Within hybrid DFT (HSE06), ordered BeS₀.₅Se₀.₅ [P4̄m2, no. 115] (under biaxial strain of +1% in the (100) plane) is found to have a computed smallest direct gap of 3.646 eV.

Within r2SCAN+D3(BJ), Mg₂SiSe₄ [Fd3̄m, no. 227] (remark: doubtful) is found to have a hole conductivity effective mass (directional harmonic mean) of 0.347 m0.

Within DFT-PBEsol, SnHg₄Se₅ [I4̄, no. 82] is found to have a Debye temperature ΘD from the average sound velocity of 58.13 K.

AgAlSnTe₄ [I4̄, no. 82] was studied in DFT (LDA), where its lowest zone-centre optic mode frequency (negative when imaginary) equals 46.69 cm^-1.

Al₃P₂Sb [I4̄m2, no. 119] (under biaxial strain of +2% in the (001) plane) was studied in DFT (r2SCAN), where its volume per atom equals 23.6 Å^3/atom.

PdPt3Sn4 [Pm] was studied in DFT (r2SCAN), where its enthalpy of formation equals -0.54 eV per atom.

Within DFT (LDA), Ga₃ScO₆ [R3̄, no. 148] is found to have a computed band gap Eg of 2.59 eV.

Sc₆In₃PN₂ [C2/m, no. 12] was studied in hybrid DFT (HSE06), where its near-Fermi-level density of states (DOS, window half-width ≈ 0.4 eV) equals 0.324 states/eV per atom.

TiNiAl4 [Amm2] was studied in SevenNet-l3i5 (machine-learned potential) (remark: without LO-TO splitting), where its highest phonon wavenumber at q = 0 (without LO–TO splitting) equals 370 cm^-1.

Within PET-OMAD-S (machine-learned potential), MgY3N [Pm-3m] (+1.5% biaxial strain in the (001) plane) (remark: without LO-TO splitting) is found to have a highest phonon wavenumber at q = 0 (without LO–TO splitting) of 368 cm^-1.

TiTaSb [I4/mmm, no. 139] was studied in vdW-DF3-opt1, where its enthalpy of formation equals -0.33 eV per atom.

Within DFT-PBEsol, Tl₂In₃Br₃I₂ [C2/m, no. 12] is found to have a longitudinal sound velocity vl (polycrystalline) of 2.038 km s⁻¹, a polycrystalline shear wave velocity of 0.971 km s⁻¹ and a Debye temperature ΘD from the average sound velocity of 97.84 K.